First-principles data

crystal; space group; theory; Im(ñ) of the film at 365 nm; film refractive index at 365 nm
AgPb2Te4Y; Cmmm; r2SCAN+rVV10 with the gap of HSE06, with independent particles; 2.98; 2.64